Calculated properties

Q: What does HSE give for W2Au (C2/m)?
A: The calculated electronic band gap is 0.00 eV.